First-principles data

PtAg2Cu4 (I4/mmm) by rVV10 => ΔEf 0.10 eV atom⁻¹